GGA-PBEsol run on Cd3S2Se4Zn3 (Cm) finished: lowest optical phonon at the zone centre (negative if imaginary) = 39.25 cm⁻¹
MACE-MPA-0 (machine-learned potential) run on Ni2P2Ta (P-3m1) finished: lowest optical phonon at the zone centre (negative if imaginary) = 114.7 cm⁻¹
MACE-MPA-0 (machine-learned potential) run on LiO4PZn (I-4) finished: lowest optical phonon at the zone centre (negative if imaginary) = 166.4 cm⁻¹
HSE run on Ta2NbRu (P4/mmm), -0.75% biaxial strain in the (100) plane finished: lowest optical phonon at the zone centre (negative if imaginary) = 126.2 cm⁻¹
r²SCAN run on BiO8SbV2 (P2), biaxially strained by +4.5% in the (100) plane, cell otherwise fixed finished: lowest optical phonon at the zone centre (negative if imaginary) = -90.41 cm⁻¹, mean electronic relative permittivity = 4.069, long-wavelength refractive index (mean over directions) = 2.017
GGA-PBEsol run on CaIO6RbSr (R3) finished: lowest optical phonon at the zone centre (negative if imaginary) = 80.99 cm⁻¹, mean electronic relative permittivity = 3.272, long-wavelength refractive index (mean over directions) = 1.809
SevenNet-0 (machine-learned potential) run on GaMnSi (I4/mmm), biaxial ε∥ = -1%, (001) plane (remark: doubtful: it relaxed to a cell whose proportions differ from the given one's by over 8%) finished: lowest optical phonon at the zone centre (negative if imaginary) = 58.51 cm⁻¹
GFN1-xTB (tight binding) run on Mo2S8TiW (P-6m2) (remark: doubtful: it relaxed to a cell whose proportions differ from the given one's by over 8%) finished: lowest optical phonon at the zone centre (negative if imaginary) = 12.77 cm⁻¹
GGA-PBEsol run on PdTa2 (P4/nmm), +2.25% [001]/[100] shear strain finished: lowest optical phonon at the zone centre (negative if imaginary) = 82.27 cm⁻¹
GGA-PBEsol run on InNbSn (Cmcm), fixed ZrInSn cell finished: lowest optical phonon at the zone centre (negative if imaginary) = 54.19 cm⁻¹
PET-OMat-S+D3(BJ) (machine-learned potential) run on RbAlSi (P63/mmc) finished: lowest optical phonon at the zone centre (negative if imaginary) = 41.99 cm⁻¹, mean lattice thermal conductivity at 300 K = 8.910 W/(m K), lattice thermal conductivity across the c axis at 300 K = 12.14 W/(m K), lattice thermal conductivity along the c axis at 300 K = 2.446 W/(m K), mean lattice thermal conductivity at 300 K with a single isotope of each element = 9.015 W/(m K)
PET-OMAD-S (machine-learned potential) run on ordered ZrZnGa0.5Al0.5 (P-6m2) finished: lowest optical phonon at the zone centre (negative if imaginary) = 25.59 cm⁻¹
r²SCAN run on Ca2NiPdZn (Imm2), under 10 GPa finished: lowest optical phonon at the zone centre (negative if imaginary) = 111.3 cm⁻¹
MACE-MPA-0 (machine-learned potential) run on VAu4 (I4/m) (remark: not the ground state) finished: lowest optical phonon at the zone centre (negative if imaginary) = 58.91 cm⁻¹
GFN1-xTB (tight binding) run on B4P3Sb (P3m1), uniaxial [1-100] strain of +1% finished: lowest optical phonon at the zone centre (negative if imaginary) = 88.85 cm⁻¹
GGA-PBEsol run on Cd2InN (R-3m) finished: lowest optical phonon at the zone centre (negative if imaginary) = 40.37 cm⁻¹, resistivity from phonons at 300 K (in the basal plane) = 34.28 μΩ cm, resistivity from phonons at 300 K (along c) = 60.04 μΩ cm, electron-phonon coupling constant λ = 0.876, electrons' mean free path at 300 K = 4.501 nm
r²SCAN run on CuFPSr (P4/nmm) finished: lowest optical phonon at the zone centre (negative if imaginary) = 90.70 cm⁻¹
r²SCAN run on Mg2Pb2S5Sn (R3m), uniaxial [0001] strain of -2.4% finished: lowest optical phonon at the zone centre (negative if imaginary) = 35.45 cm⁻¹
PET-MAD-S 1.6 (machine-learned potential) run on Zn4N2BrI (R-3m) finished: lowest optical phonon at the zone centre (negative if imaginary) = -42.42 cm⁻¹
GGA-PBEsol run on MoPt2 (Immm), uniaxial ε_[010] = -3%, ε⊥ = 0 finished: lowest optical phonon at the zone centre (negative if imaginary) = 123.1 cm⁻¹
MACE-MPA-0 (machine-learned potential) run on CaCo2Si2 (I4/mmm), uniaxial ε_[110] = +3%, ε⊥ = 0 finished: lowest optical phonon at the zone centre (negative if imaginary) = 163.6 cm⁻¹
DFT-LDA run on CdF6Rb2 (Fm-3m) finished: lowest optical phonon at the zone centre (negative if imaginary) = 96.89 cm⁻¹
SOGGA run on cubic HgTe (F-43m), biaxial ε∥ = -1.2%, (001) plane finished: lowest optical phonon at the zone centre (negative if imaginary) = 113.4 cm⁻¹
HSE run on Cd6HfO8 (Fm-3m) finished: lowest optical phonon at the zone centre (negative if imaginary) = 53.25 cm⁻¹
GGA-PBEsol run on Li2MgSnTe4 (P2/m) finished: lowest optical phonon at the zone centre (negative if imaginary) = 17.91 cm⁻¹
DFT-LDA run on GaAs (P42/mnm), +3.6% biaxial strain in the (001) plane finished: lowest optical phonon at the zone centre (negative if imaginary) = 34.01 cm⁻¹
r²SCAN run on CaLi2Se4Si (I-4) finished: lowest optical phonon at the zone centre (negative if imaginary) = 57.27 cm⁻¹
r²SCAN run on AlBInP3 (Cm) finished: lowest optical phonon at the zone centre (negative if imaginary) = 99.20 cm⁻¹, mean lattice thermal conductivity at 300 K = 26.66 W/(m K), mean lattice thermal conductivity at 300 K with a single isotope of each element = 26.81 W/(m K)
r²SCAN run on Al3CoTa2 (R-3m) finished: lowest optical phonon at the zone centre (negative if imaginary) = 113.4 cm⁻¹
GGA-PBEsol run on KRb3Pd2H4 (Amm2), -0.8% uniaxial strain along [010] finished: lowest optical phonon at the zone centre (negative if imaginary) = 35.87 cm⁻¹
optB88-vdW run on ordered Al0.75In0.25Se (Pm-3m) finished: lowest optical phonon at the zone centre (negative if imaginary) = 50.77 cm⁻¹
rigid-ion Morse (force field) run on Mg2ZrTiO6 (C2/m) finished: lowest optical phonon at the zone centre (negative if imaginary) = -98.89 cm⁻¹